Q: What does r2SCAN give for the (210) surface of Ag2CdGeTe2Se2 (C2)?
A: The surface energy is 0.31 J/m2.

Task: estimate the r2SCAN result for the (1 1 0) surface of monoclinic Fe8Co2Ga (C2/m, no. 12).
Answer: surface energy 2.49 J/m2